First-principles data

According to PBEsol ΔSCF on r2SCAN+rVV10 geometries, a surface Zn atom (bonded to 3 O, and to C of the adsorbate; 1.0 Å below the adsorbate-free surface's top heavy atom) beside reacted AlMe3 (split into C2H6Al (on O) and CH3 (on Zn)) on hydroxylated wurtzite ZnO(0001), with 5.6 bridging OH per nm² (coverage 0.92 per nm²) (remark: its lab check passed, but had no case like this; the slab has an unscreened polarization field; the slab's own field lowers the top's lines by roughly 0.2 eV against the substrate's; its calibration, in a metal, may not carry over; other products may be lower) has a Zn 2p3/2 core-level binding energy (CLBE, from the surface's pre-adsorption vacuum level, aligned to one measured peak) of 1023.80 eV.